Simulation summary

compound; symmetry; system; observed; functional; remark; result
RbKCa2Sb2; P4mm; substitutional Sr on the Rb site, 1/4 substitution; -; r2SCAN; -; "lattice constant a 5.281 Å; lattice constant c 8.471 Å; mean distance from the doped site to its nearest neighbour 3.484 Å; change in volume per atom -2.342 %"
Cd5S3Se2; C2; substitutional In on the Cd site (site 1 of 3), 1/15 substitution; -; HSE06; -; "calculated widest gap near the Fermi level 1.627 eV; calculated gap between filled and empty levels 0.000 eV"
SrCu2O3; Cmmm; substitutional Ti on the Sr site, 1/6 substitution; -; r2SCAN+rVV10; doubtful: it includes the strain energy of another functional's geometry; substitution energy -0.3 eV
potassium hexabromoosmate(IV); I4/m; -; -; r2SCAN; -; "density of states within about 0.4 eV of the Fermi level 0.343 states/eV per atom; spin polarisation near the Fermi level -98.95 %; largest spin moment on one atom 1.375 μB"
eulytite-type BGO; -; substitutional Se on the Bi site, 1/8 substitution; undoped Bi4Ge3O12 (eulytite, I-43d): band gap = 4.1 eV (298 K, approximate value); rev-vdW-DF2; -; "calculated widest gap near the Fermi level 3.151 eV; calculated gap between filled and empty levels 0.000 eV"
ZrIrNiAl; F-43m; -; -; PBEsol+DMFT; -; calculated band gap 0.0 eV
Ba4PoI4; C2/m; (001) slab, t_film = 10.4 Å; -; PBEsol; -; density of states within about 0.2 eV of the Fermi level 0.433 states/eV per atom
CdSnZn2O4; Pm; substitutional Ag on the Cd site, 1/4 substitution; -; r2SCAN+D3(BJ); -; "lattice constant a 4.842 Å; lattice constant b 3.300 Å; lattice constant c 7.221 Å; mean distance from the doped site to its 4 nearest neighbours 2.411 Å; change in volume per atom -1.211 %"
TaNb2WC4; R3m; -; -; r2SCAN; -; energy of formation -0.5 eV/atom
Mg9AlPd4Cu2; P1; close pair; -; HSE06; -; density of states within about 0.4 eV of the Fermi level 0.283 states/eV per atom
WMo11; Immm; neutral vacancy on the Mo sublattice (site 3 of 5), cell size N_atoms = 24; -; optB88-vdW; -; density of states within about 0.4 eV of the Fermi level 0.720 states/eV per atom
SrGaSi; P-6m2; (11-20) slab, t_film = 16.6 Å; -; PBEsol; -; density of states within about 0.2 eV of the Fermi level 0.372 states/eV per atom
Sn2Si6C2Ge5P; Cm; distant pair; -; PBEsol; -; "density of states within about 0.4 eV of the Fermi level 0.165 states/eV per atom; interaction energy of the pair (negative for attraction) 0.248 eV"
Cu2In2Sb; C2/m; (100) surface, 17.2 Å film; -; optB86b-vdW; -; density of states within about 0.2 eV of the Fermi level 0.386 states/eV per atom
Ga2AlBAs4; R3m; (11-20) surface, 9.6 Å film; -; LDA; -; ionization energy 5.1 eV
Ga5AlN4P2; P3; neutral vacancy on the N sublattice (next to 1 Al and 3 Ga), cell size N_atoms = 36; -; DSH; doubtful: the k-mesh, or the interpolation on it, may be too coarse; "net spin moment of the cell 0.250 μB; largest spin moment on one atom 0.026 μB"